Simulation summary

YNpO4 (yttrium neptunium oxide) (R-3m) / r²SCAN, by a search for non-collinear orders / net magnetic moment (non-collinear calculation) 0.00 μB per formula unit